Calculated properties

Within r²SCAN+rVV10 shifted to the HSE06 gap, KIrH2Cl8 [P-1] is found to have a calculated onset above band gap of 0.02 eV, an onset of direct absorption at 10 per μm of 1.22 eV and an efficiency of an ideal solar cell 0.5 μm thick by direct absorption of 32.0 %.
Rb2NaErF6 [Fm-3m] was studied in r²SCAN, where its mean Bader charge (Rb) equals 0.91 e, its mean Bader charge (Na) equals 0.90 e, its mean Bader charge (Er) equals 2.31 e and its mean Bader charge (F) equals -0.84 e.
Within r²SCAN shifted to the HSE06 gap + spin-orbit coupling, Cs3Na2I5 [Immm] is found to have a refractive index at long wavelengths of 1.80, an electronic permittivity of 3.24, a refractive index at 589 nm of 1.85, a birefringence at long wavelengths of 0.009, a birefringence at 589 nm of 0.010 and a Abbe number of 25.
Ba2PdZn4Ge3 [P-4m2] was studied in r²SCAN, where its quadrupole coupling size (Pd) equals 164 MHz and its highest NQR line (Pd) equals 49.3 MHz.
Within r²SCAN, Ti4NiRu3 [Pmmm] is found to have a formation energy of -0.70 eV per atom.
Within r²SCAN, CsCrPuO6 [Imma] is found to have a states at Fermi level with spin-orbit coupling of 0.15 per eV per atom.
NaY2TaO6 [R3] was studied in r²SCAN, where its nearest neighbours (Ta–O) equals 1.96 Å, its nearest neighbours (Y–O) equals 2.18 Å and its nearest neighbours (Na–O) equals 2.29 Å.
Within r²SCAN, La2Zn2Si3 [Cmcm] is found to have an electrons per atom (filled shells, La 5d) of 2.5, a band centre from the Fermi level (filled shells, La 5d) of -2.70 eV, an electrons per atom (filled shells, La 4f) of 0.2, a band centre from the Fermi level (filled shells, La 4f) of -1.85 eV, an electrons per atom (filled shells, Zn 3d) of 9.9 and a band centre from the Fermi level (filled shells, Zn 3d) of -8.00 eV.
Ag2RuF6 [P4_2/mnm] was studied in r²SCAN, where its electron mass (in the ab plane) equals 11 m_e.
C16H16N2O4Zn [P2/c] was studied in r²SCAN+rVV10, where its hole mass (along c) equals 19 m_e.
Within r²SCAN+rVV10, Y2NiSb4 [P-4m2] is found to have an interband ε2 (0.5 eV) of 98, an interband ε2 (0.75 eV) of 48, an interband ε2 (1 eV) of 27, an interband ε2 (1.25 eV) of 18, an interband ε2 (1.5 eV) of 15 and an interband ε2 (2 eV) of 8.5.
C17H15BrO [C2] was studied in r²SCAN, where its r2SCAN gap without the coupling equals 3.85 eV.
Within r²SCAN + spin-orbit coupling, Ca2P2S6 [R-3] is found to have a valence spin splitting of 0.00 meV, a valence spin splitting coefficient α of 0.00 eV Å, a conduction spin splitting of 0.00 meV and a conduction spin splitting coefficient α of 0.00 eV Å.
Within r²SCAN, Y5Ge4 [Cmce] is found to have an electrons per atom (filled shells, Y 4d) of 2.0, a band centre from the Fermi level (filled shells, Y 4d) of -2.05 eV, an electrons per atom (filled shells, Ge 4s) of 1.4, a band centre from the Fermi level (filled shells, Ge 4s) of -8.10 eV, an electrons per atom (filled shells, Ge 4p) of 3.2 and a band centre from the Fermi level (filled shells, Ge 4p) of -1.91 eV.
Within r²SCAN, Ta4W3Fe [Pmmm] is found to have a nearest neighbours (Ta–Fe) of 2.70 Å and a nearest neighbours (Ta–W) of 2.73 Å.
Tl3PbI5 [P2_12_12_1] was studied in HSE, where its calculated band gap equals 3.17 eV.